With PET-OMat-S (machine-learned potential), we obtain for SrIrCoSi2 (space group I-4m2) a bulk modulus K of 87 GPa. Calculations on MgHg4SeTe4 (space group R3m) with DFT (PBEsol) yield a bulk modulus K of 42 GPa. With MACE-MPA-0 (machine-learned potential), we obtain for CdGa2PbAs4 (space group I-42m) a bulk modulus K of 49 GPa. With DFT (PBEsol), we obtain for MgPtP (space group P-6m2) a bulk modulus K of 109 GPa. Calculations on CdLu3N (space group Pm-3m) with DFT (PBEsol) yield a bulk modulus K of 99 GPa. Calculations on Ti3Mo2Co (space group P4/mmm) with PET-OMat-S (machine-learned potential) yield a bulk modulus K of 167 GPa. With DFT (PBEsol), we obtain for Fe3NiCo2 (space group Cmmm) a bulk modulus K of 216 GPa. Calculations on Mg2NiSi (space group P6_3/mmc) with MACE-MPA-0 (machine-learned potential) yield a bulk modulus K of 84 GPa. With MACE-MPA-0 (machine-learned potential), we obtain for ScPt2Ga (space group I-4m2) a bulk modulus K of 160 GPa. With DFT (PBEsol), we obtain for Sn2GeSiO8 (space group Cmmm) a bulk modulus K of 226 GPa. With PET-OMat-S (machine-learned potential), we obtain for Zr3NiAgCuAl3 (space group P-6) a bulk modulus K of 116 GPa. Calculations on InY4Ga3 (space group P4/mmm) with DFT (PBEsol) yield a bulk modulus K of 69 GPa.